Compound & Case & Method & Remark & Result \\
\hline
Pca2_1 ZrO2 (100) slab in vacuum (6 cation layers) & polar axis c, 1×2 cell, bare, doped with 1 Sr for Zr and 1 O vacancy per 51 Å² cell, dopants in the middle layers & r2SCAN+rVV10 & not checked against measurements; the doped film is only metastable & energy of solution of rock-salt SrO with formation of monoclinic ZrO2 1.330 eV per Sr; magnitude of the dopant-induced change in the vacuum potential step across the slab 0.50 eV \\
Pca2_1 Hf0.5Zr0.5O2 (100) slab in vacuum (6 cation layers) & polar axis c, Hf and Zr in alternate planes, 1×2 cell, bare, doped with 1 Sr for Hf and 1 O vacancy per 51 Å² cell, dopants in the second cation layer at the face with the lower vacuum level before doping & r2SCAN+rVV10 & not checked against measurements; includes a lasting rearrangement of the host & energy of solution of rock-salt SrO with formation of monoclinic HfO2 0.631 eV per Sr; doping-induced shift in the vacuum-level offset (high-E_vac side minus low-E_vac side, as assigned before doping) 0.33 eV \\